Simulation summary

formula & space group & method & total energy with respect to the body-centered cubic phase [meV/atom] \\
\hline
Ta & Fm-3m & spline MEAM (force field) & 214.1 \\